LC-ωPBE predicts that a Ge dangling bond (backed by three Si) near the interface of SiO2 on relaxed Si0.75Ge0.25(001) (0.5 Å into the Si0.75Ge0.25 from interface 2, total charge 0, reaction: Ge• + HF → Ge-F + H) (remark: one path at one site in one model; the released atom ends up bonded, not free; not checked against measurements) has a relative energy of the initial state (zero: separated neutral dangling bond and HF gas molecule) of 0.01 eV and a saddle-point energy relative to the neutral dangling bond and HF at infinite separation of 1.47 eV.
rev-vdW-DF2 predicts that an ordered monolayer of the thiol C18H38S (R-SH → RS* + ½ H2, R = octadecyl) on clean β-Mo2N-structure W2N(001), tetragonal phase (5.46 molecules per nm², 1 per cell) (remark: this kind of calculation missed its lab check) has a monolayer height, measured from the uncoated surface's highest atom to the molecules' highest atom with H omitted of 23.0 Å.
PBEsol gives Hf at the Σ17 (530)[001] symmetric tilt boundary in bcc Mo (one solute atom per 0.87 nm²) (remark: the same calculation in r2SCAN missed its lab check) a min E_seg vs. substitutional solute in bulk Mo (E_seg < 0: segregation favored) of -0.46 eV.
PBEsol ΔSCF on r2SCAN+rVV10 geometries predicts that a C atom (in C3CoO3; bonded to O and Co, and to Ti of the surface; one of 2 alike) of reacted Co(CO)3(NO) (split into C3CoO3 (on Si and Ti), N (on Si and Ti) and O (on Si and Ti)) on bare TiSi2 (001) substrate (C54 phase) (coverage 0.64 per nm²) (remark: its lab check passed, but had no case like this; the thin slab distorts; the surface is metastable, as it has a lower form; other products may be lower) has a C 1s binding energy (referenced to the Fermi level, calibrated to one measured line) of 286.22 eV.
RPBE//rev-vdW-DF2 gives the dissociation of adsorbed SiH3Cl into adsorbed SiH2Cl and H on the Br-covered, Si-terminated NbSi2(10-12) surface (6.5 Br nm⁻²) (1.53 nm² cell) (remark: the surface itself rearranges; the layer rearranges into a higher form than its reference, and a lower one may exist; getting through the layer probably has a higher barrier; it binds differently on the clean surface) a change in transition-state energy from the clean surface, with both energies relative to the gas of 1.78 eV.
HSE06 ΔSCF gives an N atom (bonded to 1 H at 1.03 Å and 3 Si at 1.91 to 1.95 Å; bonded to the added H; 0.8 Å into the 4H-SiC from the interface at the C face (000-1) of 4H-SiC) at interstitial H (charge +1; 0.2 Å into the amorphous SiO2 from the interface at the C face (000-1) of 4H-SiC) in a stack of nitrided SiO2 on the polar faces of 4H-SiC (remark: atoms' shifts narrowly missed their lab check; one small model of the interface) a N 1s XPS peak position in binding energy (4H-SiC VBM at zero, calibrated to one measured peak) of 399.08 eV.
r2SCAN on r2SCAN+rVV10 geometries predicts that the reaction Si-N + HBr → Si-Br + H-N of one molecule with one Si-N bond in Si4O5N2 with an amorphous structure (at one 1.73 Å bond picked as typical, with the attacked Si bonded to 2 O and 2 N, and the leaving N to 3 Si at angles of 107° and 129° to the bond) (remark: not checked against measurements; a learned potential made the glass) has a reactant complex energy with respect to the isolated molecule and the empty glass of -0.10 eV.
rev-vdW-DF2 predicts that the band of the C-C stretch of CH3 bonded to C (mixed with the N-C stretch of CH2 bonded to C and N; the lower in wavenumber of 2 such; 2 modes per cell) at the reacting site after the step N-H* + Hf(NEtMe)4 → N-Hf(NEtMe)3* + HNEtMe on SiO2(101) (α-cristobalite, 4.9 NH2/nm²) (1.6 nm² cell) (remark: one of several forms of this termination; the product may have lower forms) has an average length of the bonds undergoing the stretching vibration of 1.535 Å.